| Compound | Space group | System | Theory | Minimum optical phonon frequency ω_min at the Γ point (imaginary modes negative) [cm^-1] |
|---|---|---|---|---|
| Lu-Ag-Tl compound Lu2AgTl | Fm-3m, No. 225 | pressure: 3 GPa | PET-MAD-S 1.6 (machine-learned potential) | 78.89 |
| CaZrO3 (calcium zirconium oxide) | P4mm, No. 99 | in the PbZrO3 lattice | SevenNet-0 (machine-learned potential) | 79.80 |
| Mo-Co compound MoCo | P4/mmm, No. 123 | - | GGA-PBEsol | 182.1 |
| rutile TiO2 | P42/mnm | - | GGA-PBE | -101.4 |